Compound	Space group	System	Method	Remark	Result
Sc(CH3NC(CH3)NCH2)Cp2 adsorbed on Al/Sc-terminated Al3Sc(111)	-	-	rev-vdW-DF2	this method missed its lab check; some starts fell apart, so it may be short-lived	formation energy (against Sc(s), CH4(g), NH3(g) and H2(g)) 11.50 eV
isolated neutral Ni–Ta atom pair	-	lowest-energy state found, zero impact parameter, as a function of c.m. collision energy	scalar-relativistic LDA	not checked against measurements	distance of closest approach (at 300 eV) 0.845 Å; distance of closest approach (at 1000 eV) 0.642 Å; distance of closest approach (at 3000 eV) 0.4686 Å
reaction Mo(cyclo[CCHCHCHCH])* → Mo* + cyclo[CCHCHCHCH]* on Si-terminated tetragonal MoSi2(112)	-	-	rev-vdW-DF2	this method puts whole depositions too far uphill	reaction energy (each species adsorbed separately) 2.08 eV
cluster of 6 Cu atoms on the bare MgO(100) surface	-	most favorable lying-down configuration	r²SCAN+rVV10	the flat form isn't level	shortest Cu-Cu distance within the cluster 2.31 Å; shortest distance to a surface O atom 1.99 Å; net Bader charge on the cluster -0.36 e; net Hirshfeld spin moment on the cluster 0.0 μB; adhesion energy against the free cluster frozen in this shape (positive if bound) 3.27 eV
amorphous-phase InGaZnO4	-	O atom (bonded to 1 In, 1 Ga and 1 Zn; 2.11 Å from the defect) at an O vacancy (charge +2; the missing O was bonded to 2 In and 2 Zn; nearest metals Zn at 2.2 Å, In at 2.4 Å, In at 2.4 Å, Ga at 3.0 Å and Zn at 3.5 Å)	HSE06 on r²SCAN geometries	such values missed their lab check; a learned potential made the glass; includes a lasting rearrangement of the glass	quadrupole coupling C_Q of ¹⁷O 3.80 MHz
clean Si(001)-2×1	-	band of the Si-Si stretch of SiH2 bonded to two Si (mixed with the motion of the slab's own bonds; the higher in wavenumber of 2 such; one mode per cell) at the reacting site after the step SiH2(g) → SiH2* (at the two atoms of one dimer (bare Si and bare Si)), 2.4 nm² cell	r²SCAN+rVV10	the product may have lower forms	harmonic wavenumber 515 cm-1; harmonic wavenumber with D in place of H 504 cm-1
Mg_B in free-standing monolayer h-BN	-	-	r²SCAN+rVV10	depends on the cell's size; a lower bound, as the guest's own compounds aren't counted; not checked against measurements	formation energy when neutral (B-rich, with Mg from hcp Mg) 5.71 eV; formation energy when neutral (N-rich, with Mg from hcp Mg) 3.02 eV
bare W(110) surface	-	reaction HfCp(NMe2)3 → C11H22HfN3* + H* (by C-H scission; HfCp(NMe2)3 = (cyclopentadienyl)tris(dimethylamido)hafnium) at a full inhibitor layer of diethyl sulfide (bound by Et2S → C2H5S* + C2H5*; 2.7 per nm²), slab cell with a surface area of 1.48 nm²	r²SCAN+rVV10	the inhibitors move aside, over an unknown barrier	Bader charge of the reacting W atom at the transition state 0.25 e; Bader charge of the reacting C atom at the transition state 0.18 e; Bader charge of the reacting H atom at the transition state -0.25 e
amorphous In-Ga oxide (In:Ga = 2:1)	-	O atom (bonded to 3 In and 1 Ga at 1.88 to 2.50 Å), defect-free, quenched sample 2	LAK on r²SCAN geometries	such values missed their lab check; a learned potential made the glass	quadrupole coupling C_Q of ¹⁷O -1.53 MHz
Ru	P63/mmc	slip by 1/3[-12-10] on the (10-10) plane, ε⊥ = −3% (tension positive), energies as enthalpies at the resulting constant normal stress	r²SCAN	-	slip vector length 2.704 Å
product complex of the gas-phase oxygen transfer MoO2I2 + CO → MoOI2 + CO2	-	multiplicity: singlet	ωB97X-D3(BJ)	spin-contaminated	entropy at 298 K and 1 bar relative to the separated reactants -115.1 J/(mol K); O-O distance (additional bond between the two reactants) 2.32 Å; O-O Mayer bond order (additional bond between the two reactants) 0.21; total Hirshfeld charge on the first reactant's atoms -0.28 e; magnitude of the net spin population on the first reactant's atoms 0.00
an adlayer of CH on Al/Co-terminated CoAl(110)	-	0.91 nm² cell	rev-vdW-DF2	not checked against measurements; the program warned about an electronic state	mean formation energy per adsorbate (6.6 per nm², against CH4(g) and H2(g)) 1.02 eV; mean formation energy per adsorbate (8.8 per nm², against CH4(g) and H2(g)) 1.20 eV; mean formation energy per adsorbate (11.0 per nm², against CH4(g) and H2(g)) 1.54 eV
reaction Mo(cyclo[CCHCHCHCH])CpCl2* → MoCpCl2* + cyclo[CCHCHCHCH]* on Mo(110)	-	-	harmonic transition-state theory on optB88-vdW//rev-vdW-DF2	the same calculation in rev-vdW-DF2 missed its lab check on barriers	log10 of the forward rate constant in s⁻¹ (200 °C) 2.0; log10 of the forward rate constant in s⁻¹ (300 °C) 3.9; log10 of the forward rate constant in s⁻¹ (400 °C) 5.2; log10 of the backward rate constant in s⁻¹ (300 °C, per site at unit coverages) 8.0
hydroxylated (-111) face of monoclinic-phase ZrO2 bearing 4.5 bridging OH groups per square nanometer	-	surface Zr atom (bonded to 6 O, and to Cl of the adsorbate; 1.5 Å below the adsorbate-free surface's top heavy atom) beside intact adsorbed MoO2Cl2, coverage = 0.75/nm2	PBEsol ΔSCF on r²SCAN+rVV10 geometries	its lab check passed, but had no case like this; its calibration, in a metal, may not carry over; a bond of the surface opens; less sure for a transition metal in a compound	core-level Zr 3d5/2 binding energy (from the vacuum level of the adsorbate-free surface, calibrated to one measured line) 185.90 eV
gas-phase dissociation HfCl3(OSiMe3) → HfCl2(OSiMe3) + Cl	-	-	PBE0-D3(BJ)//ωB97X-D3(BJ)	not checked against measurements	bond dissociation energy at 0 K 5.27 eV
the reaction Al(CH3O)Cl* → AlCl* + CH3O* on Al-terminated Al3Ta(110)	-	-	optB88-vdW//rev-vdW-DF2	this method puts whole depositions too far uphill	reaction energy (each species adsorbed separately) 0.73 eV